Simulation summary

Compound & Space group & System & Functional & Theoretical band gap [eV] & measured \\
\hline
BaNi$_2$Si & R-3m & - & HSE & 0.00 & - \\
Ca$_2$ZnNi$_2$ & Immm & - & HSEsol & 0.00 & - \\
NbPt2 & Immm & +3% uniaxial strain along [010] & HISS & 0.00 & - \\
TiNbB$_4$ & Pmmm & (1+1) SL & PBEsol+DMFT & 0.00 & - \\
TiMo$_2$Ga$_9$ & Fmmm & same cell size and shape as TiMo$_2$Al$_9$ & GGA-PBEsol & 0.00 & - \\
A15 Cr$_3$Si & - & -3.6% (001) biaxial strain & DFT-LDA & 0.00 & unstrained Cr3Si (A15, Pm-3n): band gap 0 eV (metallic, no gap) \\
SrIn$_2$ & P4/nmm & - & DFT-LDA & 0.00 & - \\
ordered In$_{0.25}$Al$_{0.75}$As$_{0.25}$Sb$_{0.75}$ & Cm & external pressure of 1 GPa & GW (G₀W₀@HSE06) & 1.34 & - \\
ordered In$_{0.25}$Al$_{0.75}$Se & P6$_3$mc & external pressure of 3 GPa & DD-r²SCANH & 1.81 & - \\
AgCuMgSnTe$_4$ & I-4 & - & HSE & 0.90 & - \\
FeZn$_2$ & Cmcm & - & HSE & 0.00 & - \\
SrBr3 & P-1 & - & HSE & 2.67 & - \\